Calculated properties

Formula & System & Functional & Remark & E$_{TS}$(covered) − E$_{TS}$(clean), both relative to the gas phase [eV] \\
\hline
the reaction RuCp2* → Ru(Cp)* + (Cp)* on Ru(10-15) precovered with 1.8 (Cp) per nm² & 1.69 nm² cell & optB88-vdW//rev-vdW-DF2 & the same calculation in rev-vdW-DF2 missed its lab check on clean surfaces' barriers; the barrier may be too high, as the path starts above the reactants' lowest state; it binds differently on the clean surface & 1.67 \\
dissociation of adsorbed MoF$_2$ into adsorbed MoF and F on C-precovered Mo(110) (10.7 C atoms per nm²) & cell cross-section 1.12 nm^2 & r²SCAN+rVV10//rev-vdW-DF2 & the same calculation in rev-vdW-DF2 missed its lab check on clean surfaces' barriers; the layer has a lower arrangement that the search missed; the surface itself rearranges; the layer rearranges into a higher form than its reference, and a lower one may exist; may include a further rebuilding of the surface; the saddle is mainly another motion than the bond's breaking & -2.64 \\